{"formula": "amorphous HfO₂ surface with an OH density of 6.7 nm⁻²", "case": "reaction [C2H3O2]* + Ru(tmm)(CO)3 → [C2H3O2]Ru(tmm)(CO)2* + CO (Ru(tmm)(CO)3 = tricarbonyl(trimethylenemethane)ruthenium) at a full inhibitor layer of acetic acid (bound by AcOH + OH* → C2H3O2* + H2O; 6.7 per nm²), less one molecule per cell,, A = 1.19 nm² per cell", "xc": "ωB97M-V//r²SCAN+rVV10", "remark": "not checked against measurements; one patch of a glass that a learned potential made", "reaction energy from the separated reactants to the adsorbed products [eV]": 0.30, "reaction energy between isolated reactants and isolated products [eV]": 0.51}
{"formula": "conversion of adsorbed CH₃CC and adsorbed oxygen into adsorbed CH₂CC and adsorbed OH on Ru(0001)", "xc": "RPBE//rev-vdW-DF2", "remark": "not checked against measurements", "reaction energy with each species adsorbed separately [eV]": 1.00}
{"formula": "methylated amorphous SiO₂ with 2.8 × 10¹⁴ Si-CH₃/cm² and 1.4 × 10¹⁴ OH/cm² (SiOCH model)", "case": "reaction [CH3O3S]* + Ru(tmm)(CO)3 → [CH3O3S]Ru(tmm)(CO)2* + CO (Ru(tmm)(CO)3 = tricarbonyl(trimethylenemethane)ruthenium) at a full inhibitor layer of methanesulfonic acid (bound by MeSO3H + OH* → CH3SO3* + H2O; 0.7 per nm²), A = 1.45 nm² per cell", "xc": "HSE06-D3(BJ)//r²SCAN+rVV10", "remark": "not checked against measurements; one patch of a glass that a learned potential made; the slab may have a lower form", "reaction energy from the separated reactants to the adsorbed products [eV]": 1.05, "reaction energy between isolated reactants and isolated products [eV]": 1.14}
{"formula": "the reaction CH3C(C)N* → CH3CC* + N* on Co(0001)", "xc": "optB88-vdW//rev-vdW-DF2", "remark": "not checked against measurements", "reaction energy with each species adsorbed separately [eV]": -0.25}
{"formula": "decomposition step of surface-bound cyclic CH₂CH₂CH₂CH₂CH₂CH₂CH₂CH₂ to cyclic CH₂CH₂CH₂CH₂CH₂CH₂CH₂CH plus adsorbed H on Rh(211)", "xc": "RPBE//rev-vdW-DF2", "remark": "not checked against measurements", "reaction energy with each species adsorbed separately [eV]": 0.00}
{"formula": "amorphous Si3N4 with 4.3 NH2 and 4.3 NH per nm²", "case": "reaction [C2F3O2]* + HfCp(NMe2)3 → NMe2* + [C2F3O2]Hf(C5H5)(NMe2)2 (HfCp(NMe2)3 = (cyclopentadienyl)tris(dimethylamido)hafnium) at a full inhibitor layer of CF3COOH (bound by CF3COOH + NH2* → C2O2F3* + NH3; 3.4 per nm²), 1.16 nm² cell", "xc": "rev-vdW-DF2//r²SCAN+rVV10", "remark": "not checked against measurements; its edge-sharing tetrahedra may be unusually reactive; one patch of a glass that a learned potential made; the slab has a lower form", "reaction energy from the separated reactants to the adsorbed products [eV]": -1.28, "reaction energy between isolated reactants and isolated products [eV]": -0.86}
{"formula": "the reaction SiH3F* → SiH3* + F* on Si-terminated tetragonal MoSi2(112)", "xc": "rev-vdW-DF2", "remark": "not checked against measurements", "reaction energy with each species adsorbed separately [eV]": -1.12}
{"formula": "bare tetragonal SrTiO3(001), SrO-ended", "case": "etch step Br2(g) → Br (on 1 O and 2 Sr) + Br (on 2 Sr) (Br2 breaking its Br-Br bond), 1.21 nm² cell", "xc": "RPBE//r²SCAN+rVV10", "remark": "not checked against measurements", "reaction energy from the separated reactants to the product [eV]": -1.32}
{"formula": "clean silicon (001) surface with a 2×1 reconstruction", "case": "reaction BH3(g) → BH2* + H* (dissociative adsorption; BH2 goes to the As atom and H to the Si atom) at the two atoms of one dimer (bare Si and bare As), A = 2.36 nm² per surface cell", "xc": "HSE06-D3(BJ)//r²SCAN+rVV10", "remark": "not checked against measurements; its electronic state is in doubt", "product energy referenced to the separated reactants, at the energetically preferred site found [eV]": -1.15}
{"formula": "Mo(110) with 5.4 Cl per nm² on its terrace", "case": "etch step *MoCl2 + *Cl → MoCl3(g) (the Mo is an adatom, and takes Cl from the terrace), 1.12 nm² cell", "xc": "r²SCAN+rVV10", "remark": "not checked against measurements", "reaction energy to the adsorbed product in its lowest form found [eV]": 0.42}
{"formula": "dissociation of adsorbed CH₂CHCC into CHCHCC* and H* on Al-terminated Al₃Ta(110)", "xc": "rev-vdW-DF2", "remark": "not checked against measurements", "reaction energy with each species adsorbed separately [eV]": 0.49}
{"formula": "surface step Al(Me-amd)(CH₃)* → Al(CH₃)* + Me-amd* on the Al/Ni-terminated NiAl(110) surface", "case": "Me-amd: N,N'-dimethylacetamidinate", "xc": "rev-vdW-DF2", "remark": "this method puts whole depositions too far uphill", "reaction energy with each species adsorbed separately [eV]": 0.38}
{"formula": "dissociation of adsorbed H₂O into adsorbed OH and H on the N/Ti-terminated TiN(100) surface", "xc": "RPBE//rev-vdW-DF2", "remark": "not checked against measurements", "reaction energy with each species adsorbed separately [eV]": -0.17}
{"formula": "the reaction SiN(CH3)2* → N(CH3)2* + Si* on Si/Ti-terminated C54-TiSi2(131) (axes a < b < c)", "xc": "rev-vdW-DF2", "remark": "not checked against measurements", "reaction energy with each species adsorbed separately [eV]": 0.08}
{"formula": "otherwise clean Si(001)-2×1 under +1.5% in-plane strain", "case": "reaction H* + H* → H2(g) (recombinative desorption) at neighbouring atoms of two dimers in one row (Si-H and Si-H), A = 2.44 nm² per surface cell", "xc": "RPBE//r²SCAN+rVV10", "remark": "not checked against measurements; a bare dimer is flat rather than buckled in some state; on this stretched face a flat dimer may be lower", "reaction energy to the separated products [eV]": 1.46, "E_rxn, adsorbed final state, no desorption [eV]": 1.86, "desorption energy of the gas-phase product [eV]": -0.40}
{"formula": "amorphous MgSiO3", "case": "reaction Si-O + NH3 → Si-NH2 + H-O of one molecule with one Si-O bond, at one 1.56 Å bond picked for a low transition state and for a low product, with the attacked Si bonded to 4 O, and the leaving O to 1 Si and 1 Mg at an angle of 135° to the bond", "xc": "rev-vdW-DF2 on r²SCAN+rVV10 geometries", "remark": "the same calculation in r2SCAN+rVV10 missed its lab check on reaction energies; a learned potential made the glass; other bonds change too; the search is unsure in glasses with a metal; the attacked bond doesn't fully break", "reaction energy relative to the gas-phase molecule and the pristine glass (negative = exothermic) [eV]": 0.02}
{"formula": "the reaction CH2C(O)CHN(CH2)CH2O* → CH2N(CH2)CHC(CH2)O* + O* on Cu(111)", "xc": "optB88-vdW//rev-vdW-DF2", "remark": "not checked against measurements", "reaction energy with each species adsorbed separately [eV]": 0.51}
{"formula": "germanium monolayer on silicon (001)-(2×1), hydrogen-passivated away from the reaction site", "case": "reaction AsHC(CH3)3* → AsH2* + CH2C(CH3)2(g) (β-hydride elimination; the group's β H atom goes to the As atom that bore the alkyl) at the two atoms of one dimer (Ge-AsHC(CH3)3 and Ge-H), A = 2.36 nm² per surface cell", "xc": "r²SCAN+rVV10", "remark": "not checked against measurements", "reaction energy to the separated products [eV]": 1.17, "E_rxn, adsorbed final state, no desorption [eV]": 0.98, "desorption energy of the gas-phase product [eV]": 0.19}
{"formula": "Ti–ligand bond scission in Ti(CH₃CH(CH₂)CH₃)Br₃* giving TiBr₃* + CH₃CH(CH₂)CH₃* over Al-terminated Al₃Ti(110)", "xc": "RPBE//rev-vdW-DF2", "remark": "this method puts whole depositions too far uphill; the program warned about an electronic state", "reaction energy with each species adsorbed separately [eV]": -0.23}
{"formula": "the reaction CH3CHCH2* → CH3CCH2* + H* on Ni-terminated δ-Ni2Si(100) (axes b < a < c)", "xc": "RPBE//rev-vdW-DF2", "remark": "not checked against measurements", "reaction energy with each species adsorbed separately [eV]": 0.75}
{"formula": "clean W(110)", "case": "reaction [C2H5O]* + HfCp2Me2 → Me* + [C2H5O]Hf(C5H5)2Me (HfCp2Me2 = bis(cyclopentadienyl)dimethylhafnium) at a full inhibitor layer of ethanol (bound by EtOH → C2H5O* + ½ H2; 6.7 per nm²), less one molecule per cell,, A = 1.48 nm² per cell", "xc": "r²SCAN+rVV10", "remark": "not checked against measurements; the reference layer relaxed to a lower form; the separated products may be too high", "reaction energy between isolated reactants and isolated products [eV]": 0.04}
{"formula": "amorphous Al₂O₃ surface with an OH density of 7.2 nm⁻²", "case": "reaction Si2H6 → SiH2(SiH3)* + H*, A = 1.11 nm² per cell", "xc": "rev-vdW-DF2//r²SCAN+rVV10", "remark": "not checked against measurements; a product has no bond to the surface, and might desorb; one patch of a glass that a learned potential made; the slab has a lower form", "reaction energy from the separated reactants to the adsorbed products [eV]": -0.20}
{"formula": "dissociation of adsorbed C₂H₅ into adsorbed C₂H₄ and H on Ir(211)", "xc": "rev-vdW-DF2", "remark": "not checked against measurements", "reaction energy with each species adsorbed separately [eV]": -0.71}